Compound & System & Theory & Remark & Result \\
\hline
one hydrogen atom introduced into the amorphous Ru72B28 structure & in one cell, at the highest saddle of the easiest endless path, with nearby atoms Ru 1.69, Ru 1.70, Ru 1.78 Å away & r2SCAN & a learned potential made the glass & imaginary vibrational frequency of H in the fixed host (lowest of three modes) 500 cm⁻¹; vibrational frequency of H in the fixed host (middle of three modes) 1290 cm⁻¹; vibrational frequency of H in the fixed host (highest of three modes) 1873 cm⁻¹ \\
baddeleyite-type HfO2 & substitutional S on the O site complexed with substitutional Zr on the Hf site (S(O)–Zr(Hf)), charge +2, on the O site with 3 Hf at 2.04 to 2.14 Å, atom: S with 1 O at 1.71 Å, 1 Zr at 2.50 Å and 4 Hf at 2.51 to 3.34 Å, part of the defect & r2SCAN ΔSCF & such values missed their lab check, which had only other elements & core-level S 2p binding-energy shift (relative to S on O's site at charge 0) 3.13 eV; initial-state part of the S 2p shift (relative to S on O's site at charge 0) 3.09 eV; final-state (screening) part of the S 2p shift (relative to S on O's site at charge 0) 0.04 eV \\
elementary step SiH3CH3* → SiH2CH3* + H* on Mo3Si(110) (Si termination) with N(CH3)2 pre-adsorbed at 3.7 per nm² & 1.35 nm² cell & optB88-vdW//rev-vdW-DF2 & the same calculation in rev-vdW-DF2 missed its lab check on clean surfaces' barriers; the layer rearranges into a higher form than its reference, and a lower one may exist; the search may have missed a lower arrangement of the layer & activation barrier from the adsorbed reactant 0.42 eV; reverse activation barrier from the separately adsorbed products 0.28 eV; energy of the transition state relative to the gas-phase reactant -0.66 eV; energy of the transition state less that on the clean surface, both relative to the gas 0.26 eV \\
reaction of WCl5I with HI to form WCl4I2 and HCl in the gas phase & - & PW6B95-D3(BJ)//ωB97X-D3(BJ) & the same calculation in ωB97M-V missed its lab check on activation energies & activation enthalpy at 298 K (from separated reactants, singlet path) 107.4 kJ/mol \\
Si–H bond of SiH(GeH3)2–H, a SiGe cluster model, cleaved by water with NH3 assisting, in water & 3 further explicit waters, etchant at 1 mol/L, an alternative to the lowest path found, associative path & ωB97M-V/SMD//B3LYP-D4 & this method missed its lab check & Gibbs energy barrier at 25 °C (largest rise from the reactants or any minimum reached first) 106.4 kJ/mol \\
gallium zinc oxide (amorphous, 2 Ga per 1 Zn) & Ga atom (bonded to 5 O; 3.42 Å from the defect) at an O vacancy holding two H (charge 0; as two H on metals; the missing O was bonded to 2 Ga and 2 Zn; nearest metals Ga at 2.2 Å, Ga at 2.4 Å, Zn at 2.5 Å, Zn at 2.6 Å and Ga at 3.6 Å) & r2SCAN & such values missed their lab check; a learned potential made the glass & quadrupole coupling C_Q of ⁷¹Ga -14.5 MHz; field-gradient asymmetry η 0.79 \\
zinc blende BN & substitutional K on the B site (K(B)) & r2SCAN with HSE06 band edges + a polaron self-interaction correction & not converged with the cell's size; may be too deep; the host's gap may be too narrow & transition level above valence band (-1/-2) 3.65 eV; transition level below conduction band (-1/-2) 2.14 eV \\
indium gallium oxide (amorphous, 1 In per 1 Ga) & Ga atom (bonded to 4 O; to 5 O without the defect; 2.04 Å from the defect) at an O vacancy (charge 0; the missing O was bonded to 2 In and 2 Ga; nearest metals In at 2.0 Å, Ga at 2.0 Å, Ga at 2.4 Å, In at 2.9 Å and In at 3.4 Å) & LAK on r2SCAN geometries & such values missed their lab check; a learned potential made the glass & quadrupole coupling C_Q of ⁷¹Ga 13.5 MHz \\